Computed values

r2SCAN+U gives CoAsO4 in I41md an elastic stiffness C11 of 529 GPa, an elastic stiffness C12 of 5.1 GPa, an elastic stiffness C13 of 146 GPa, an elastic stiffness C33 of 626 GPa, an elastic stiffness C44 of 173 GPa and an elastic stiffness C66 of 24.2 GPa.

r2SCAN and HSE06 gives Cu2AsPO7 in Cm, #8 an elastic stiffness C46 of 16.4 GPa.

r2SCAN+rVV10 and r2SCAN gives ZnInAlSe4 in I-4, #82 an elastic stiffness C11 of 63.4 GPa, an elastic stiffness C12 of 38.6 GPa, an elastic stiffness C13 of 32.2 GPa, an elastic stiffness C33 of 62.1 GPa, an elastic stiffness C44 of 32.2 GPa and an elastic stiffness C66 of 39.0 GPa.

r2SCAN+U and HSE06 predicts that FeCr2SeS3 in Cm has an elastic stiffness C46 of -1.5 GPa.